How well do first-principles methods describe Na3BeAlSi2O8 (P21212)?

Density. Calculations give 2.69 g/cm³ with r2SCAN. In the lab it is 2.4 g/cm³ (orthorhombic, single crystal, measured density).